Task: estimate the r2SCAN result for LuNiO3 (Imma).
Answer: site moments (Ni) 0.95 μB
In the lab, LuNiO3 (monoclinic P21/n, P21/c) shows an ordered moment of 1.4 μB (for Ni, larger-moment Ni site, charge-ordered).

Task: estimate the r2SCAN with HSE06 band edges result for an Ag-on-Mg antisite defect (Ag_Mg) in Ag2MgSnS4 (I-4) (in the growth limit that most favours this defect) (remark: further charges may be stable).
Answer: formation energy with Fermi level in mid gap 0.34 eV

Task: estimate the r2SCAN with HSE06 band edges result for H in an interstitial position (H_i) in ScGa7N8 (Cm) (in the growth limit that most favours this defect).
Answer: formation energy with Fermi level in mid gap 0.96 eV

Q: What does r2SCAN give for Ca3SiO(210) surface (Pm-3m) (top layer half a layer of CaSi, then Ca2O, from the bulk band edges)?
A: The ionization energy is 2.66 eV.

Task: estimate the r2SCAN with HSE06 band edges result for a N substitutional on O (N_O) in Ba3SiO5 (I4/mcm) (crystallographic site 16l, frac. coords. 0.13 0.63 0.34, growth regime where the defect forms most easily).
Answer: formation energy with Fermi level in mid gap 0.68 eV

Q: What does r2SCAN+rVV10 give for RbCeSe2(10-14) surface (R-3m) (top layer Se, then RbCe)?
A: The surface energy is 0.45 J/m2.

Q: What does PBE0 give for Mg on B's site next to interstitial H in h-BN (P63/mmc)?
A: The transition level above valence band (+1/0) is 1.08 eV and the transition level above valence band (0/-2) is 5.32 eV.

Task: estimate the r2SCAN with HSE06 band edges result for interstitial F in Lu(SeO3)F (P21/m).
Answer: unpaired electrons (charge +1) 0.00, unpaired electrons (charge 0) 1 and unpaired electrons (charge -1) 0.00

Task: estimate the r2SCAN with HSE06 band edges result for a Zr substitutional on Lu (Zr_Lu) in Lu2Sn2O7 (Fd-3m).
Answer: transition level above valence band (+1/0) 4.05 eV, transition level below conduction band (+1/0) 0.37 eV, transition level above valence band (0/-1) 4.18 eV and transition level below conduction band (0/-1) 0.24 eV

Task: estimate the HSE06 result for Rb2WS4(100) surface (Pnma) (top layer S, then Rb, from the bulk band edges).
Answer: electron affinity 2.87 eV

Q: What does HSE06 give for a Cl substitutional on O (Cl_O) in argutite (GeO2) (remark: further charges may be stable)?
A: The transition level above valence band (+1/0) is 3.74 eV and the transition level below conduction band (+1/0) is 0.02 eV.

Task: estimate the r2SCAN result for a configurationally random alloy of LuxSc1−xAg4 (x = 0.75) (I4/m).
Answer: formation energy -0.20 eV/atom